DD-PBE0 on HSE06 geometries run on monoclinic HfO₂, Te at the O position (Te_O), charge -1, spin 1/2, on the O site with 3 Hf at a mean 2.08 Å, about C1 symmetry, nucleus: O with 4 Hf at 2.13 to 2.21 Å, 2.13 Å from the atom with the most spin finished: Fermi contact hyperfine coupling a_iso of ¹⁷O = 0.88 MHz, ¹⁷O anisotropic hfi parameter (A∥ − a)/2 = -3.20 MHz, electric quadrupole interaction constant eQV_zz/h of O-17 = -1.06 MHz, Voronoi atomic spin population ρ = 0.043 electrons
DD-RSH-CAM run on zinc-blende CdTe in F-43m, interstitial Ti (remark: a lower state may be missing; spin-orbit coupling matters here, and is left out; less sure for a partly filled d or f shell; a charge may not be stable; this method missed its lab check) finished: E(+2/+3) - E_VBM = 0.09 eV, E_CBM - E(+2/+3) = 1.87 eV
binary-encounter-Bethe (BEB) theory on G0W0 levels//ωB97X-D3(BJ) run on gaseous InCl2(OCH2CF3), name: dichloro(2,2,2-trifluoroethoxo)indium (remark: not checked against measurements) finished: Maxwellian electron-impact ionization rate coefficient at Te = 2 eV = 2.3e-16 m³/s, Maxwellian electron-impact ionization rate coefficient at Te = 3 eV = 2.4e-15 m³/s, Maxwellian electron-impact ionization rate coefficient at Te = 5 eV = 1.8e-14 m³/s, Maxwellian electron-impact ionization rate coefficient at Te = 10 eV = 1.1e-13 m³/s
PBEsol on HSE06 geometries run on A-La₂O₃, vacancy–Al defect pair (Va_O–Al_La), charge -1, spin 1/2, on the O site with 4 La at a mean 2.39 Å, about Cs symmetry, nucleus: La with 7 O at 2.36 to 2.77 Å, 4.01 Å from the atom with the most spin, mean of 2 alike (remark: hardly checked against measurements for such a metal; the orbital term is left out, and may be large; the isotropic part lacks core polarization) finished: isotropic part of the ¹³⁹La hyperfine tensor = 8.29 MHz, anisotropic ¹³⁹La hyperfine coupling constant b (A∥ = a + 2b) = 0.26 MHz
HISS run on interstitial O near the orthorhombic Hf₀.₅Zr₀.₅O₂(100)/amorphous SiO₂ interface, a-SiO₂, 0.8 Å from interface 2, bonding 1 O + 1 Si (charge +2) / 1 Hf + 2 Si (charge -2) (remark: one site in one model; shallow levels aren't counted; includes a wider rearrangement of the stack; its rebonding leaves an atom further out short of a bond) finished: thermodynamically stable charge state at EF = E_VBM of orthorhombic Hf₀.₅Zr₀.₅O₂ = 2 e, stable charge state (EF at CBM of orthorhombic Hf₀.₅Zr₀.₅O₂) = -2 e
r2SCAN ΔSCF on HSE06 geometries run on Al₂O₃ film on the GaN(0001) substrate, added F atom (bonded to 1 Al at 1.78 Å; 0.5 Å into the amorphous Al2O3 from the interface at the Ga face (0001) of GaN) at an O vacancy with added 2 F (charge 0; 0.7 Å into the amorphous Al2O3 from the interface at the Ga face (0001) of GaN) in a stack (remark: atoms' shifts narrowly missed their lab check; one small model of the interface; the glass has partly ordered) finished: F 1s BE referenced to the GaN VBM (calibrated to a single experimental peak) = 683.83 eV
RPBE run on Zr at the Mo(110)/TiN(111) coincidence interface with N-terminated TiN, area per solute 0.98 nm², supercell with 14:13 surface cells, rotation angle 0.8°, in-plane strains in TiN of 0.2% and -2.7% (remark: not checked against measurements; an idealized interface, with no sites tried inside the TiN) finished: ΔE_seg for the most stable segregation site, bulk Mo substitutional reference (negative = attractive) = -1.38 eV
DD-RSH-CAM run on tetragonal TiPbO₃ in No. 99, Li at the Ti position (Li_Ti) (remark: a charge may not be stable) finished: emission FWHM at room temperature for electron capture in charge state -2 = 0.65 eV
PBEsol on HSE06 geometries run on zinc-blende SiGe, Ni at the Si position (Ni_Si), an ordered alloy, charge -2, spin 1, about C3v symmetry, nucleus: Ge with 4 Si at 2.40 to 2.41 Å, 6.05 Å from the atom with the most spin, mean of 6 alike (remark: not a gapped ground state in this method; the isotropic part lacks core polarization) finished: isotropic hyperfine coupling A_iso of the ⁷³Ge nucleus = -4.73 MHz, ⁷³Ge anisotropic hf coupling A_aniso (A∥ = A_iso + 2A_aniso) = -0.74 MHz
r²SCAN run on amorphous In-Zn oxide (In:Zn = 1:2), In atom (with a share of the trapped electrons; neighbours O at 2.14, 2.16, 2.27 and 2.35 Å; nearest metal Zn at 2.67 Å; 1.74 Å from the defect) at an O vacancy (charge 0; the missing O was bonded to 2 In and 1 Zn; nearest metals Zn at 1.6 Å, In at 1.7 Å, In at 1.8 Å, In at 3.3 Å and Zn at 3.6 Å) (remark: such values missed their lab check, which had only other elements; a learned potential made the glass) finished: C_Q(¹¹⁵In) = -189 MHz, quadrupole asymmetry parameter η = 0.28
HSE06 ΔSCF on r2SCAN+rVV10 geometries run on a-InGaZnO₄ with OH coverage of 6.9 nm⁻², C atom (bonded to 3 H and N; one of 6 alike) of intact adsorbed Ga(NMe2)3, surface concentration Γ = 0.86 nm⁻² (remark: not checked against measurements; one small patch, and a learned potential made the glass; the surface is metastable, as it has a lower form; a bond of the surface opens) finished: core-level C 1s binding-energy shift (relative to C bonded to 3 H and N in gaseous Ga(NMe2)3) = -0.34 eV
RPBE//r2SCAN+rVV10 run on Br adsorbed on clean W(110), coverage 4.7 nm⁻², reaction 1/2 Br2(g) → Br(surface), surface area of 0.85 nm² per cell (remark: r2SCAN+rVV10 missed its lab check) finished: mean energy change of the reaction on going from zero to this coverage = -2.12 eV, average reaction energy from 3.5 per nm² to this coverage = -2.06 eV